Q: What does rev-vdW-DF2//r2SCAN+rVV10 give for Si2H6 adsorbed on hydrogen-terminated silicon (110) surface with one H atom on each topmost Si (slab cell with a surface area of 1.25 nm²) (remark: not checked against measurements)?
A: The ΔE_ads for the molecularly adsorbed state (negative = stable) is -0.25 eV.

Task: estimate the scalar-relativistic CCSD(T) result for the germanium–hafnium neutral-atom pair in isolation (lowest state identified, atoms colliding head-on, vs. initial relative kinetic energy) (remark: not checked against measurements; lacks spin-orbit coupling, which matters here; less sure, as one determinant describes the pair poorly).
Answer: turning-point distance for a collision energy of 1 eV 1.885 Å, turning-point distance for a collision energy of 3 eV 1.798 Å and turning-point distance for a collision energy of 10 eV 1.618 Å

Task: estimate the PBEsol (partly with r2SCAN force constants) + T-matrix and Boltzmann transport result for a magnesium dopant on a silicon site (Mg_{Si}) in 3C-SiC (defects of charge -2 at 1 × 10²⁰ cm⁻³, no scattering by free electrons or holes) (remark: the same calculation in r2SCAN missed its lab check on dopants that give free carriers; the defect's scattering is probably a little low).
Answer: defect contribution to the mean phonon scattering rate at 2 THz 0.080 ns⁻¹, defect contribution to the mean phonon scattering rate at 3 THz 0.39 ns⁻¹, defect contribution to the mean phonon scattering rate at 4 THz 1.4 ns⁻¹, defect contribution to the mean phonon scattering rate at 6 THz 19 ns⁻¹, defect contribution to the mean phonon scattering rate at 8 THz 100 ns⁻¹ and defect contribution to the mean phonon scattering rate at 12 THz 51 ns⁻¹

Task: estimate the HSE06 result for Al-doped monoclinic Hf₀.₅Zr₀.₅O₂ (P21/c) with Al on 18.8% of cation sites and charge-compensating vacancies on 4.69% of O sites (fully relaxed, single Hf₁₃Zr₁₃Al₆O₆₁ SQS).
Answer: mean static relative permittivity at constant strain 18.0, smallest principal static relative permittivity, strain-clamped 15.7, middle eigenvalue of the static dielectric tensor at fixed strain 18.5 and highest principal static relative permittivity at constant strain 19.8

Task: estimate the rev-vdW-DF2 result for SiH2Cl2 adsorbed on W(110) (remark: this method missed its lab check on binding energies; some starts fell apart, so it may be short-lived).
Answer: free energy of adsorption with harmonic vibrational contributions at 200 °C and 10 Pa -1.48 eV, free energy of adsorption with harmonic vibrational contributions at 300 °C and 10 Pa -1.22 eV and free energy of adsorption with harmonic vibrational contributions at 400 °C and 10 Pa -0.97 eV

Task: estimate the optB88-vdW//rev-vdW-DF2 result for AlH(CH₃)₂I(a) → Al(CH₃)₂I(a) + H(a) on the Al-terminated (110) face of Al₃Ta (remark: the same calculation in rev-vdW-DF2 missed its lab check; the saddle is mainly another motion than the bond's breaking).
Answer: activation energy (Ea) relative to the adsorbed reactant state 0.67 eV

Q: What does r2SCAN+rVV10 give for the reaction [CHO2]* + HfCl4 → Cl* + [CHO2]HfCl3* at a full inhibitor layer of HCOOH (bound by HCOOH → CHO2* + ½ H2; 6.7 per nm²) on clean (111) surface of copper (slab cell with a surface area of 1.48 nm²) (remark: not checked against measurements)?
A: The saddle-point energy relative to the isolated reactants is -1.71 eV, the energy barrier with respect to the adsorbed state is 0.06 eV and the reaction energy from the separated reactants to the adsorbed products is -2.23 eV.

Q: What does HSE06 give for H interstitial defect in a low-density amorphous InGaZnO₄ network (4.75 g cm⁻³) (168-atom supercell, sample 7, EF at the CBM, referenced to ½H₂) (remark: a learned potential made the glass; not checked against measurements)?
A: The minimum formation energy among the sites for charge +1 is -1.04 eV and the formation energy at the energetically preferred site for net charge -1, taking only the hydride form for the -1 state is 0.23 eV.

Task: estimate the HSEsol result for an yttrium dopant on a zirconium site (Y_{Zr}) in zircon-type ZrSiO₄ (ground-state configuration in each charge state) (remark: the supercell may bias an open shell's anisotropy; not checked against measurements).
Answer: P_min (q = 0), lowest principal value of the elastic dipole tensor Pij (P > 0 for expansion) 10.7 eV, intermediate eigenvalue of the elastic dipole tensor in charge state 0 (positive for lattice expansion) 13.6 eV and highest principal component of the elastic dipole tensor, P_max (charge state 0, positive for expansion of the host) 16.6 eV

Task: estimate the rev-vdW-DF2 result for AlH3(N(CH3)3) adsorbed on Al-terminated RuAl(100) precovered with 1.9 tmm per nm² (1.07 nm² cell, tmm: trimethylenemethane).
Answer: shortest Al-Al bond length at the adsorbate/surface interface 2.62 Å, d_min(Al–Ru), adsorbate Al to surface Ru 2.70 Å, d_min(H–Al), adsorbate H to surface Al 1.74 Å, d(Al–N) in the adsorbate 2.12 Å, longest C–N bond in the adsorbed species 1.49 Å and longest Al–H bond in the adsorbed species 1.81 Å

Q: What does r2SCAN+rVV10 give for magnesium- and titanium-codoped wurtzite AlN, with 8.33% and 8.33% of cation sites occupied, respectively (fully relaxed, single Al₄₀Mg₄Ti₄N₄₈ SQS)?
A: The mean basal-plane Born effective charge of N (⊥ c) is -2.58 e and the mean c-axis Born effective charge of N is -2.78 e.

Q: What does PBE0-D3(BJ)//ωB97X-D3(BJ) give for the silyl-transfer reaction SiH₃I + SiH₄ → Si₂H₆ + HI in the gas phase (remark: not checked against measurements)?
A: The heat of reaction ΔH at 298 K is 70.1 kJ mol⁻¹.